Simulation summary

Co4Ni3Pt (space group C2/m, no. 12), (100)-plane biaxial strain: -1.5% by DFT-PBEsol → DOS within ~0.2 eV of E_F 1.108 states/eV per atom, degree of spin polarisation around E_F -69.16 %, largest local spin magnetic moment μ_spin 1.812 Bohr magnetons, strain energy per atom 9.195 meV per atom, half-trace of the in-plane stress tensor (compression negative) -8.384 GPa
MgLa2 (space group I4/mmm) by DFT-PBEsol → DOS within ~0.2 eV of E_F 1.204 states/eV per atom, mean carrier speed at the Fermi energy 3.367 10⁵ m/s